First-principles data

Task: estimate the DFT (PBEsol) result for BaBiSbO6 (P312) (on the lattice of BaBiAsO6) (remark: without LO-TO splitting).
Answer: ω_max(Γ) 653 1/cm

Q: What does PET-OMat-S (machine-learned potential) give for ordered Ba₀.₅Sr₀.₅SnS₂ (P2/m)?
A: The formation energy from the elements is -1.2 eV/atom.

Task: estimate the DFT (PBEsol) result for ordered Ga₀.₅Al₀.₅Sb (Pmc2₁).
Answer: hole effective mass (harmonic mean over directions) 0.119 m_e, isotropic shear modulus μ (Hill approximation) 29.64 GPa, Young's modulus (Voigt–Reuss–Hill average) 74.92 GPa, Poisson's ratio from the Hill-averaged bulk and shear moduli 0.264 and estimated Vickers hardness (empirical correlation) 4.475 GPa
Experiment gives Ga0.5Al0.5Sb (alloy, F-43m) a Knoop hardness of 335 kgf/mm² (polycrystal).

Task: estimate the DFT (PBEsol) result for CsRb3Na2P2 (P3m1).
Answer: V/N 34 A^3/atom

Q: What does PET-MAD-S 1.6 (machine-learned potential) give for NaLiAgAs (F4̄3m) (remark: without LO-TO splitting)?
A: The ω_max(Γ) is 260 1/cm.

Q: What does HSE06 hybrid DFT give for InCoF₆ (R3̄)?
A: The max. atomic spin moment ms is 3.338 Bohr magnetons.

Q: What does TASK give for Ba₂ZnO₃ (Cmc2₁) (remark: doubtful)?
A: The hole effective mass (harmonic mean over directions) is 1.373 m_e.

Task: estimate the DFT (PBEsol) result for LaYO3 (P21/m) (remark: without LO-TO splitting).
Answer: ω_max(Γ) 596 1/cm

Task: estimate the SevenNet-l3i5 (machine-learned potential) result for CsAlBiH (P3m1).
Answer: V/N 32 A^3/atom

Q: What does r2SCAN meta-GGA give for ordered Mg₀.₅Hg₀.₅BeTe₂ (P4̄2m) (remark: doubtful)?
A: The average ε∞ is 7.763 and the direction-averaged n(0) is 2.786.

Task: estimate the revTPSS result for Mg₃Au₄Sn (Im3̄m) (remark: doubtful: it includes the strain energy of another functional's geometry).
Answer: formation energy from the elements -0.4 eV/atom

Q: What does DFT (PBEsol) give for MgLa₂TiO₆ (C2/m) (uniaxial strain ∥ [001]: +1.2%)?
A: The lowest q = 0 optical phonon frequency ν_opt (minus sign if imaginary) is 86.23 1/cm, the average ε∞ is 5.321 and the direction-averaged n(0) is 2.307.